Relaxed structures from a DFT study of these cases:
- bulk polar (Pca21) Hf0.5Zr0.5O2; ordered alloy, stress-free
- bulk rock-salt TiN; stress-free
- bulk rock-salt NbN; stress-free
- a shorted capacitor of polar (Pca21) Hf0.5Zr0.5O2 (001) on Ti-ended TiN(111) and under Nb-ended NbN(111); 8 cation planes thick, ordered alloy, rock-salt TiN and rock-salt NbN strained to fit the film, abrupt single-domain model

They can include metastable forms, forms that only their symmetry keeps from distorting, and reference structures, such as a clean host or a free molecule. Many lattices were held, and may come from another functional. Learned potentials proposed many of the starting structures, and made any amorphous part.

A periodic stack of film and electrode (24 Hf, 60 N, 40 Nb, 96 O, 40 Ti and 24 Zr atoms), relaxed in r2SCAN+rVV10 with its third lattice vector free:
284
Lattice="5.2453 0 0 0.0046 15.1053 0 0.5077 3.2409 40.3903" pbc="T T T"
Zr 2.616 12.525 0.014
O 0.844 1.458 0.689
O 3.502 5.898 0.653
O 0.871 6.524 0.701
O 0.881 11.484 0.74
O 3.469 0.802 0.786
O 3.522 10.931 0.776
O 4.113 3.451 1.008
O 1.478 3.884 1.025
O 4.135 8.508 1.087
O 1.488 13.912 1.074
O 1.495 8.899 1.183
O 4.162 13.565 1.155
Hf 0.216 2.485 2.373
Zr 2.845 4.86 2.362
Hf 0.254 7.53 2.432
Hf 0.239 12.55 2.432
Zr 2.86 9.881 2.468
Zr 2.855 14.917 2.458
O 4.593 0.851 3.229
O 1.944 1.489 3.169
O 4.607 5.859 3.158
O 1.98 6.524 3.168
O 4.632 10.891 3.226
O 1.998 11.574 3.187
O 3.888 3.492 3.618
O 1.25 3.849 3.629
O 3.924 8.505 3.678
O 1.278 8.885 3.713
O 3.915 13.547 3.702
O 1.259 13.918 3.681
Zr 2.527 2.479 4.926
Hf 5.147 4.828 4.917
Zr 2.532 7.505 4.967
Hf 5.158 9.862 4.98
Zr 2.538 12.549 4.979
Hf 5.15 14.904 4.965
O 3.396 0.786 5.69
O 0.784 1.463 5.716
O 3.402 5.804 5.66
O 0.767 6.501 5.689
O 3.402 10.846 5.691
O 0.782 11.537 5.729
O 4.117 3.455 6.191
O 1.47 3.843 6.191
O 4.111 8.49 6.226
O 1.471 8.872 6.233
O 4.117 13.535 6.242
O 1.473 13.916 6.231
Hf 0.238 2.49 7.471
Zr 2.86 4.83 7.469
Hf 0.242 7.515 7.485
Zr 2.858 9.867 7.499
Hf 0.248 12.567 7.499
Zr 2.863 14.916 7.499
O 4.617 0.815 8.242
O 1.982 1.502 8.219
O 4.622 5.825 8.202
O 2.003 6.539 8.181
O 4.623 10.884 8.234
O 1.994 11.573 8.228
O 3.92 3.462 8.747
O 1.28 3.853 8.743
O 3.926 8.503 8.752
O 1.283 8.886 8.752
O 3.93 13.549 8.777
O 1.284 13.93 8.772
Zr 2.523 2.483 10.021
Hf 5.144 4.819 9.998
Zr 2.531 7.504 10.018
Hf 5.164 9.867 10.008
Zr 2.542 12.56 10.031
Hf 5.152 14.902 10.032
O 3.391 5.787 10.704
O 0.735 6.524 10.696
O 3.419 10.865 10.74
O 0.771 1.472 10.782
O 0.792 11.54 10.798
O 3.4 15.893 10.756
O 4.101 3.463 11.304
O 1.452 3.849 11.289
O 4.112 8.504 11.263
O 1.469 8.895 11.264
O 4.123 13.542 11.328
O 1.481 13.921 11.299
Zr 2.862 4.83 12.543
Hf 0.256 7.535 12.516
Zr 2.883 9.868 12.532
Hf 0.228 2.493 12.561
Hf 0.282 12.58 12.568
Zr 2.864 14.916 12.579
O 2.042 6.612 13.072
O 1.968 1.497 13.328
O 4.612 10.915 13.332
O 2.001 11.561 13.348
O 4.619 15.907 13.326
O 4.598 5.876 13.353
O 1.27 3.867 13.825
O 4.024 8.505 13.774
O 1.359 8.942 13.792
O 1.338 13.955 13.835
O 3.931 3.462 13.866
O 3.976 13.52 13.879
Zr 2.519 7.518 14.997
Zr 2.396 2.566 15.131
Hf 5.057 4.829 15.148
Hf 5.126 9.85 15.081
Zr 2.584 12.513 15.145
Hf 5.096 14.845 15.111
O 1.447 5.935 15.572
O 3.778 16.314 15.909
O 4.041 11.363 16.021
O 3.919 6.287 16.096
O 1.321 11.057 16.099
O 1.122 16.17 16.081
O 1.017 8.435 16.22
O 3.68 8.862 16.215
O 1.204 13.616 16.267
O 1.041 3.582 16.42
O 3.664 3.738 16.387
O 3.858 13.814 16.501
Hf 4.949 2.256 17.301
Hf 5.312 12.334 17.432
Zr 2.358 5.28 17.474
Hf 4.843 7.6 17.581
Zr 2.229 9.542 17.627
Zr 2.37 14.99 17.645
O 0.494 5.841 17.99
O 4.164 15.787 18.468
O 1.371 1.72 18.652
O 1.286 11.037 18.791
O 4.097 3.287 18.881
O 3.862 12.326 18.904
N 1.197 13.744 18.935
Nb 3.061 7.71 20
Nb 0.377 9.292 19.983
Nb 3.134 1.76 20.094
Nb 0.493 6.181 20.08
Nb 0.567 3.229 20.17
Nb 2.993 10.835 20.241
Nb 0.425 15.376 20.157
Nb 3.18 4.679 20.252
Nb 0.355 12.316 20.301
Nb 2.935 13.78 20.335
N 1.281 7.771 21.266
N 1.4 1.745 21.412
N 1.418 4.716 21.416
N 3.866 9.254 21.424
N 1.244 10.731 21.427
N 3.893 15.326 21.368
N 3.944 6.288 21.48
N 4.041 3.145 21.553
N 3.952 12.254 21.58
Nb 2.1 12.38 22.7
Nb 4.992 4.786 22.807
Nb 2.032 6.299 22.772
Nb 4.929 7.761 22.792
Nb 2.015 9.202 22.778
Nb 4.906 13.824 22.79
Nb 2.104 15.289 22.786
Nb 4.932 16.593 22.76
Nb 2.176 3.258 22.906
Nb 4.894 10.68 22.857
N 3.032 10.772 23.927
N 3.13 4.804 23.962
N 3.084 7.731 23.996
N 3.114 13.77 24.025
N 3.145 16.758 23.989
N 0.339 3.16 24.119
N 0.395 12.266 24.164
N 0.379 6.271 24.265
N 0.366 9.248 24.289
N 0.431 15.269 24.272
Nb 3.746 3.209 25.396
Nb 1.386 4.676 25.364
Nb 3.779 6.214 25.436
Nb 1.386 7.783 25.439
Nb 3.742 9.261 25.398
Nb 1.424 10.784 25.425
Nb 3.772 12.194 25.418
Nb 1.395 13.786 25.417
Nb 1.405 16.875 25.401
Nb 3.782 15.29 25.451
N 4.775 4.715 26.671
N 4.744 7.742 26.689
N 4.783 10.76 26.693
N 4.755 13.768 26.67
N 4.772 16.828 26.67
N 2.092 3.227 26.83
N 2.076 6.231 26.778
N 2.093 9.264 26.844
N 2.092 12.288 26.829
N 2.075 15.328 26.795
Nb 0.359 3.22 28.032
Nb 2.995 4.74 28.005
Nb 0.358 6.243 28.025
Nb 5.58 9.249 28.023
Nb 2.983 10.776 28.021
Nb 5.594 12.296 28.028
Nb 2.991 13.808 28.021
Nb 0.357 15.302 28.011
Nb 3.001 16.814 28.024
Nb 2.979 7.74 28.051
Ti 3.88 3.22 30.427
Ti 1.256 4.727 30.425
Ti 3.878 6.239 30.442
Ti 1.256 7.748 30.44
Ti 1.26 10.758 30.427
Ti 3.886 12.267 30.438
Ti 1.265 13.779 30.427
Ti 3.889 15.293 30.434
Ti 1.262 16.811 30.423
Ti 3.881 9.253 30.451
N 2.129 3.218 31.574
N 4.751 4.731 31.585
N 2.128 6.241 31.583
N 4.751 7.748 31.591
N 2.13 9.254 31.594
N 4.755 10.76 31.588
N 2.134 12.268 31.582
N 4.762 13.779 31.575
N 2.138 15.296 31.567
N 4.755 16.812 31.572
Ti 5.619 3.22 32.785
Ti 2.993 4.736 32.792
Ti 5.629 6.249 32.791
Ti 3.012 7.749 32.803
Ti 5.628 9.256 32.8
Ti 3.003 10.764 32.8
Ti 5.629 12.269 32.782
Ti 3.015 13.788 32.776
Ti 5.641 15.296 32.77
Ti 3.006 16.81 32.766
N 3.872 3.224 33.998
N 1.252 4.735 34.007
N 3.879 6.239 34.019
N 1.263 7.748 34.025
N 3.885 9.255 34.028
N 1.256 10.756 34.029
N 3.889 12.257 34.01
N 1.271 13.77 33.996
N 3.89 15.291 33.983
N 1.26 16.813 33.992
Ti 2.135 3.217 35.237
Ti 4.767 4.728 35.248
Ti 2.158 12.261 35.248
Ti 4.756 13.767 35.234
Ti 2.141 15.308 35.217
Ti 4.742 16.816 35.212
Ti 2.131 6.232 35.274
Ti 4.75 7.741 35.281
Ti 2.14 9.257 35.282
Ti 4.769 10.756 35.29
N 5.593 3.222 36.44
N 3.04 13.789 36.396
N 5.666 15.286 36.374
N 2.994 16.802 36.4
N 2.984 4.726 36.452
N 5.658 6.246 36.466
N 3.031 7.721 36.513
N 5.617 9.261 36.478
N 3.008 10.759 36.469
N 5.628 12.26 36.468
Ti 1.281 7.773 37.547
Ti 1.316 13.772 37.487
Ti 3.935 15.291 37.462
Ti 1.243 16.817 37.501
Ti 3.781 3.199 37.56
Ti 1.19 4.733 37.589
Ti 3.933 6.176 37.562
Ti 3.887 9.244 37.597
Ti 1.28 10.759 37.626
Ti 3.832 12.284 37.613
O 4.836 13.876 38.676
O 2.214 15.321 38.652
O 1.969 3.149 38.833
O 4.739 4.573 38.836
O 1.98 12.347 38.937
O 4.641 16.819 38.883
Zr 3.082 5.669 40.285
Hf 5.7 8.166 40.319
Zr 3.057 10.749 40.292
Hf 5.618 18.246 40.263
Hf 5.722 13.097 40.353

A periodic stack of film and electrode (24 Hf, 60 N, 40 Nb, 96 O, 40 Ti and 24 Zr atoms), relaxed in r2SCAN+rVV10 with its third lattice vector free:
284
Lattice="5.2453 0 0 0.0046 15.1053 0 0.0806 3.8115 40.4635" pbc="T T T"
O 3.524 11.05 0.647
O 3.556 0.989 0.735
O 0.876 1.532 0.692
O 3.482 5.948 0.722
O 0.854 6.637 0.686
O 0.91 11.651 0.896
O 1.43 4.004 0.971
O 4.14 8.616 0.986
O 1.492 9.055 1.031
O 1.425 14.092 1.043
O 4.095 3.571 1.096
O 4.061 13.626 1.056
Hf 0.193 2.584 2.361
Zr 2.804 4.93 2.396
Hf 0.195 7.663 2.387
Zr 2.802 10.129 2.366
Hf 0.199 12.768 2.429
Zr 2.818 15.058 2.377
O 1.954 1.632 3.147
O 1.943 6.663 3.114
O 4.571 0.977 3.204
O 4.559 6.019 3.166
O 4.558 11.091 3.179
O 1.93 11.714 3.246
O 1.211 3.983 3.601
O 3.85 8.706 3.586
O 1.209 9.034 3.615
O 3.868 3.628 3.654
O 3.867 13.723 3.666
O 1.241 14.098 3.67
Zr 2.499 2.614 4.926
Hf 5.119 4.98 4.911
Zr 2.513 7.671 4.887
Hf 5.126 10.043 4.904
Zr 2.504 12.719 4.973
Hf 5.114 15.061 4.952
O 3.38 5.983 5.641
O 3.367 0.939 5.682
O 0.739 1.626 5.688
O 0.758 6.657 5.661
O 3.39 11.023 5.674
O 0.75 11.692 5.719
O 4.087 3.623 6.184
O 1.442 4.003 6.163
O 4.101 8.662 6.16
O 1.461 9.035 6.168
O 4.086 13.692 6.224
O 1.435 14.08 6.218
Zr 2.825 4.995 7.44
Hf 0.222 7.691 7.426
Hf 0.202 2.648 7.458
Zr 2.833 10.042 7.45
Hf 0.218 12.721 7.486
Zr 2.831 15.064 7.487
O 4.578 0.973 8.224
O 1.961 1.666 8.173
O 4.584 6.024 8.188
O 1.954 6.692 8.186
O 4.592 11.04 8.219
O 1.975 11.737 8.195
O 3.886 3.642 8.703
O 1.248 4.019 8.702
O 3.899 8.671 8.716
O 1.253 9.049 8.722
O 3.902 13.701 8.761
O 1.257 14.09 8.755
Zr 2.514 2.615 9.988
Hf 5.135 5.003 9.95
Zr 2.517 7.683 9.977
Hf 5.13 10.019 9.984
Zr 2.503 12.726 10.022
Hf 5.105 15.053 10.019
O 0.716 1.652 10.685
O 3.4 6.009 10.713
O 3.393 11.018 10.737
O 0.759 11.691 10.725
O 0.776 6.654 10.771
O 3.389 16.064 10.779
O 4.086 3.655 11.198
O 1.442 4.014 11.234
O 4.111 8.656 11.275
O 1.468 9.037 11.273
O 4.061 13.699 11.31
O 1.42 14.078 11.281
Hf 0.193 2.673 12.464
Zr 2.838 4.999 12.486
Hf 0.262 7.695 12.527
Zr 2.873 10.03 12.535
Hf 0.216 12.697 12.513
Zr 2.804 15.023 12.642
O 1.9 1.682 13.094
O 4.597 6.041 13.315
O 1.965 6.66 13.339
O 4.63 10.985 13.295
O 1.977 11.714 13.273
O 4.492 16.2 13.452
O 3.933 3.654 13.68
O 1.31 3.981 13.77
O 3.977 8.623 13.831
O 1.35 9.054 13.835
O 3.964 13.561 13.821
O 1.167 14.078 13.777
Zr 2.571 2.44 14.904
Hf 5.178 4.941 14.988
Zr 2.424 12.829 15.05
Zr 2.529 7.689 15.113
Hf 5.124 9.973 15.068
Hf 4.826 15.032 15.112
O 0.982 16.436 15.906
O 1.24 6.252 16.023
O 3.806 11.334 15.961
O 1.16 11.36 16.013
O 3.892 3.811 16.084
O 3.875 6.324 16.058
O 1.285 3.722 16.293
O 0.976 13.832 16.268
O 1.211 8.819 16.364
O 3.884 8.832 16.355
O 3.748 16.452 16.403
O 3.706 13.803 16.523
Zr 2.234 15.231 17.166
Hf 5.205 7.414 17.323
Hf 5.112 2.708 17.38
Zr 2.573 5.047 17.374
Hf 5.093 12.383 17.354
Zr 2.552 10.133 17.478
O 3.381 3.034 18.609
O 0.753 10.774 18.598
O 3.407 12.024 18.62
O 0.839 16.448 18.624
O 0.719 13.606 18.799
O 3.306 15.116 18.894
Ti 1.673 3.05 19.929
Ti 4.217 4.559 19.883
Ti 1.572 6.101 19.922
Ti 4.248 10.561 19.935
Ti 4.168 7.565 19.996
Ti 1.525 9.142 19.98
Ti 1.633 12.091 20.004
Ti 4.203 13.605 20.046
Ti 4.192 16.637 20.012
Ti 1.537 15.114 20.077
N 5.074 6.071 21.032
N 2.414 7.597 21.031
N 5.108 3.042 21.062
N 2.465 4.564 21.065
N 5.045 9.074 21.087
N 2.472 10.584 21.113
N 5.095 12.093 21.101
N 2.451 13.613 21.144
N 5.055 15.124 21.148
N 2.459 16.641 21.111
Ti 0.682 4.562 22.232
Ti 3.327 3.06 22.278
Ti 3.323 6.056 22.25
Ti 0.708 7.563 22.255
Ti 3.316 9.079 22.267
Ti 0.675 10.589 22.3
Ti 3.325 12.096 22.315
Ti 0.712 13.61 22.323
Ti 3.348 15.132 22.303
Ti 0.714 16.643 22.302
N 1.582 3.056 23.511
N 4.207 4.561 23.505
N 1.575 6.06 23.505
N 4.194 7.566 23.516
N 1.574 9.075 23.52
N 4.201 10.582 23.536
N 1.578 12.09 23.541
N 4.202 13.608 23.545
N 1.587 15.135 23.542
N 4.205 16.656 23.529
Ti 5.085 3.047 24.744
Ti 2.458 4.555 24.733
Ti 5.075 6.057 24.733
Ti 2.445 7.564 24.743
Ti 5.078 9.065 24.741
Ti 2.469 10.583 24.748
Ti 5.092 12.095 24.755
Ti 2.451 13.62 24.761
Ti 5.072 15.124 24.752
Ti 2.455 16.634 24.761
N 3.325 3.047 25.946
N 0.705 4.554 25.946
N 3.327 6.058 25.942
N 0.705 7.562 25.947
N 3.33 9.072 25.947
N 0.71 10.583 25.952
N 3.335 12.1 25.955
N 0.71 13.615 25.962
N 3.328 15.13 25.963
N 0.709 16.644 25.96
Ti 1.573 3.049 27.113
Ti 4.193 4.553 27.1
Ti 1.576 6.056 27.101
Ti 4.199 7.563 27.088
Ti 1.579 9.072 27.101
Ti 4.203 10.58 27.096
Ti 1.583 12.096 27.108
Ti 4.205 13.616 27.09
Ti 1.583 15.131 27.105
Ti 4.2 16.647 27.096
Nb 5.094 3.027 29.531
Nb 2.482 4.534 29.512
Nb 5.09 6.045 29.525
Nb 2.487 7.553 29.507
Nb 5.102 9.066 29.497
Nb 2.501 10.583 29.493
Nb 5.107 12.1 29.51
Nb 2.503 13.617 29.509
Nb 5.106 15.127 29.517
Nb 2.498 16.627 29.506
N 0.739 4.534 30.728
N 0.755 7.548 30.705
N 0.774 10.576 30.665
N 0.773 13.615 30.698
N 0.759 16.64 30.717
N 3.338 9.071 30.836
N 3.325 12.113 30.828
N 3.29 3.054 30.871
N 3.293 6.045 30.856
N 3.321 15.154 30.857
Nb 4.299 4.566 32.149
Nb 1.407 6.029 32.128
Nb 4.319 7.522 32.101
Nb 1.459 9.07 32.061
Nb 4.345 10.611 32.054
Nb 1.45 12.08 32.065
Nb 4.325 13.648 32.068
Nb 1.432 15.138 32.101
Nb 4.319 16.694 32.128
Nb 1.409 3.03 32.151
N 2.482 10.584 33.235
N 2.464 13.638 33.235
N 2.437 4.55 33.347
N 2.459 7.552 33.252
N 2.439 16.663 33.335
N 4.99 9.079 33.482
N 4.995 12.115 33.497
N 4.98 15.146 33.537
N 5.011 6.041 33.604
N 4.951 18.137 33.617
Nb 3.129 12.133 34.622
Nb 3.162 6.088 34.709
Nb 0.786 7.616 34.709
Nb 3.145 9.071 34.657
Nb 0.782 10.589 34.659
Nb 0.78 13.621 34.673
Nb 3.127 15.149 34.713
Nb 0.752 4.495 34.817
Nb 0.75 16.625 34.817
Nb 3.115 18.166 34.828
N 4.141 7.642 36.121
N 4.119 10.583 36.11
N 1.505 12.083 36.148
N 4.144 13.59 36.102
N 4.125 4.527 36.213
N 1.548 6.103 36.207
N 1.497 9.104 36.181
N 1.499 15.104 36.233
N 4.092 16.615 36.258
N 1.477 18.073 36.347
Nb 3.271 12.082 37.429
Nb 3.324 6.128 37.498
Nb 0.623 7.588 37.528
Nb 3.213 9.116 37.502
Nb 0.595 10.598 37.48
Nb 0.638 13.564 37.463
Nb 3.252 15.054 37.537
Nb 0.661 4.584 37.555
Nb 0.621 16.573 37.68
Nb 3.299 18.147 37.675
O 1.395 9.131 38.838
O 4.06 10.632 38.822
O 1.532 12.075 38.791
O 4.162 13.497 38.761
O 4.102 7.722 38.88
O 1.483 14.92 38.917
Zr 2.583 6.25 40.3
Zr 2.593 16.51 40.274
Hf 5.193 18.853 40.322
Hf 5.223 8.796 40.393
Zr 2.66 11.379 40.429
Hf 5.313 13.982 40.429
